DFT results

Calculations on Bi incorporated on the Si sublattice in orthorhombic Ni₂Si (space group Pnma) (chemical potentials bounded by the elemental phases or spontaneous vacancy formation, competing compounds not considered) with RPBE on r2SCAN geometries (remark: not checked against measurements) yield a Bi impurity formation energy in the Ni-rich limit, referenced to bulk Bi of 2.00 eV and a Bi impurity formation energy in the Si-rich limit, referenced to bulk Bi of 3.54 eV.
With r2SCAN+rVV10, we obtain for the reaction MgCl2* + CH3CN(g) → MgCl2(CH3CN)* at a top Mg atom (originally bonded to 5 O) on bare MgO(100) (1.41 nm² cell) (remark: not checked against measurements; a state may be metastable) an energy of reaction for ligand uptake of -0.44 eV.
Calculations on an ordered monolayer of the alcohol C18H38O (R-OH → RO* + H*, R = octadecyl, H* on a surface anion) on uncoated rutile-phase SnO₂(110) with rev-vdW-DF2 (remark: not checked against measurements; sensitive to the slab's thickness; a small difference, which magnifies errors) yield a differential reaction energy per molecule from 2.33 to 3.11 molecules/nm² (negative = favorable) of -2.8 eV.
Calculations on wurtzite Al₀.₇₅Sc₀.₂₅N in which Be replaces 2.08% of the cations and O replaces 2.08% of the anions (stress-free, one Al₃₅Sc₁₂BeN₄₇O SQS, homogeneous ferroelectric reversal along the path through the layered-hexagonal nonpolar reference) with LDA (remark: the same calculation in r2SCAN+rVV10 missed its lab check; real films switch at far lower fields) yield an Ec,int from the path's maximum slope, forward direction of 13.1 MV/cm and an intrinsic Ec from the steepest slope of the path (backward) of 12.6 MV/cm.
Calculations on the Mg–vacancy complex (Mg_{Hf}–V_{O}) in o-HfO₂ (space group Pca2₁) (charge +1, spin 1/2, on the O site with 3 Hf at a mean 2.10 Å, about C1 symmetry, nucleus: O with 3 Hf at 2.09 to 2.12 Å, 2.62 Å from the atom with the most spin) with DD-PBE0 on HSE06 geometries (remark: this charge is never the stable one; the electron may be partly the host's own) yield a ¹⁷O Fermi contact term of -5.18 MHz, a ¹⁷O anisotropic hfi parameter (A∥ − a)/2 of -5.69 MHz, a nuclear quadrupole coupling constant of ¹⁷O of 1.12 MHz and a spin density integrated over the atom's Voronoi cell of 0.030 electrons.
With harmonic transition-state theory on r2SCAN+rVV10//rev-vdW-DF2, we obtain for H abstraction from HCOOH* forming COOH* and H* on Ru(101̄5) functionalized with 1.8 acac per nm² (1.69 nm² cell, acac: acetylacetonate) (remark: the same calculation in rev-vdW-DF2 missed its lab check on clean surfaces' barriers; any barrier to entering the layer is left out; the saddle is mainly another motion than the bond's breaking) a log10 of the reactive sticking coefficient at 300 °C, neglecting site blocking by the layer of 0.0.
Calculations on the Mg–S complex (Mg_{Al}–S_{N}) in wurtzite AlN (lowest-energy configuration for each charge state) with HSE06 (remark: not checked against measurements) yield a formation energy relative to the unstrained crystal at -1.5% hydrostatic volume strain, defect charge 0 of 321 meV, a formation energy relative to the unstrained crystal at +1.5% hydrostatic volume strain, defect charge 0 of -315 meV, a formation energy at -2% (001) biaxial strain relative to the unstrained crystal, q = 0 of 722 meV, a formation energy at +2% (001) biaxial strain relative to the unstrained crystal, q = 0 of -718 meV, a formation energy at -1% strain under [100] uniaxial stress relative to the unstrained crystal, charge state 0, energetically most favourable orientation of 126 meV and a formation energy at +1% strain under [100] uniaxial stress relative to the unstrained crystal, charge state 0, energetically most favourable orientation of -130 meV.
With BEEF-vdW on rev-vdW-DF2 geometries, we obtain for an ordered monolayer of the sulfonic acid C10H5F17O3S (R-SO3H → RSO3* + ½ H2, R = 1H,1H,2H,2H-perfluorodecyl) on clean Ag(111) (remark: not checked against measurements; a small difference, which magnifies errors) a differential reaction energy per molecule from 2.32 to 2.78 molecules/nm² (negative = favorable) of -2.2 eV and a differential reaction energy per molecule from 2.78 to 3.47 molecules/nm² (negative = favorable) of -1.5 eV.
Calculations on Nb on Zn's site in zinc-blende ZnSe (space group F-43m) with DD-RSH-CAM yield a lowest charge state that is stable of 0.00 e.
Calculations on an unsupported (001) thin film of β-phase (C2/m) Ga₂O₃ with a thickness of 5 cation layers (Miller indices referred to a 12.2 × 3.0 × 5.8 Å cell, clean surface) with r2SCAN+rVV10 (remark: not checked against measurements) yield a magnitude of the in-plane cation–anion polar displacement at the film center of 0.053 angstrom and a magnitude of the cation off-centring relative to the anions, perpendicular to the surface, at the centre of the film of 0.008 angstrom.
Calculations on the band of the Hf-Cl stretch of Cl bonded to Hf (mixed with the antisymmetric Zr-O stretch of O bonded to Hf and two Zr; one mode per cell) at the reacting site after the step O-H* + HfCl4 → O-HfCl3* + HCl on hydroxylated (1̄11)-oriented monoclinic ZrO₂ surface with 4.5 × 10¹⁴ bridging OH/cm² (cell area 1.3 nm²) with rev-vdW-DF2 (remark: the product may have lower forms) yield a mean internuclear distance r of the bonds taking part in the stretch of 2.384 angstrom.
Calculations on F trapped at a vacancy of W in trigonal W₂C (space group P3̄1m) (F coordinated by 3 W and 1 C, vacancy formation energy included, F referenced to F₂ gas and removed W to elemental W) with RPBE on rescaled r2SCAN geometries (remark: not checked against measurements) yield a solution energy without ZPE correction of 0.10 eV and a solution energy including r2SCAN zero-point energy of 0.13 eV.